Simulation summary

formula & space group & method & remark & electron band mass [m₀] \\
\hline
CdPb$_{3}$Te$_{4}$ & C2/m & optB86b-vdW & - & 0.16 \\
NNaSeSr$_{2}$ & P4/mmm & DFT (r2SCAN) & - & 0.20 \\
CsO$_{4}$TaTl$_{2}$ & Cm & DFT (PBEsol) & - & 0.85 \\
I$_{4}$PbTl$_{2}$ & C2/m & DFT (r2SCAN) & - & 0.27 \\
Na2ZnSnSe2S2 & C2 & TASK & - & 0.39 \\
Na2AuBr & Fm-3m & vdW-DF3-opt2 & - & 0.25 \\
F$_{6}$GaNaSn & P3 & rVV10 & doubtful & 0.79 \\
Na2YBiO4 & P2/m & hybrid DFT (HSE06) & - & 0.47 \\
Mg$_{2}$Pb$_{3}$S$_{5}$ & R$\bar{3}$m & r2SCAN+rVV10 & - & 0.36 \\
InLaS$_{2}$ & R$\bar{3}$m & DFT (r2SCAN) & - & 1.72 \\
S$_{2}$Sc$_{2}$Te & Immm & DFT-LDA & - & 0.68 \\
CuNa$_{2}$NbS$_{4}$ & I$\bar{4}$2m & HSEsol & doubtful & 0.81 \\